KBiSSe (R3m) by SCAN+rVV10 → average electron effective mass 0.21 m₀
HfNb3Se6 (R-3) by r2SCAN → average electron effective mass 1.11 m₀
triclinic Sr4HfGe3O12 (P-1) by PBEsol → average electron effective mass 0.39 m₀
tetragonal HfTa2WO10 (P4mm) by LDA → average electron effective mass 0.92 m₀
Ag2Na3H5 (C2/m) by r2SCAN (remark: doubtful: two programs disagree under PBEsol) → average electron effective mass 0.59 m₀
orthorhombic Cs2CaTeS (Ima2) by optB88-vdW → average electron effective mass 0.32 m₀
monoclinic Ti3S2O4 (C2/m) by r2SCAN+D3(BJ) (remark: doubtful) → average electron effective mass 1.93 m₀
tetragonal Zn2SnTe4 (I-4) by r2SCAN+D3(BJ) → average electron effective mass 0.34 m₀
As4S7 (P-1) by HLE17 → average electron effective mass 0.52 m₀
rhombohedral Cd2Zn5S4Se3 (R3m) by r2SCAN → average electron effective mass 0.16 m₀
tetragonal Na2Li2Cl3Br (P4/mmm) by LDA → average electron effective mass 0.38 m₀
triclinic Sc4LaBi3O12 (P1) by PBEsol → average electron effective mass 0.63 m₀